crystal; case; method; remark; core-level O 1s binding energy (from the vacuum level of the adsorbate-free surface, calibrated to one measured line) [eV]; core-level O 1s binding-energy shift (relative to the substrate's own line) [eV]
amorphous SiO2 with 4.1 OH per nm²; "surface O atom (bonded to 2 Si, and to Zr of the adsorbate; 1.2 Å below the adsorbate-free surface's top heavy atom; one of 2 alike) beside intact adsorbed Zr(NMe2)4, coverage 0.69 per nm²"; PBEsol ΔSCF on r2SCAN+rVV10 geometries; "its lab check passed, but had no case like this; one small patch, and a learned potential made the glass; the surface is metastable, as it has a lower form; at best metastable, as a reacted form is lower"; 537.51; -0.65